Co2PdPt5 in I4/mmm, +2.4% uniaxial strain along [001], other dimensions held by HISS => DOS near EF (about ±0.2 eV) 0.435 states/eV per atom, spin polarization near the Fermi level -27.64 %, highest spin moment of any atom 2.603 μ_B, σ_uniaxial (tensile > 0) 6.522 GPa
CaMgFe4O6 in C2/m by r²SCAN (remark: doubtful: the cell is unstable against strain in DFT) => B0 156 GPa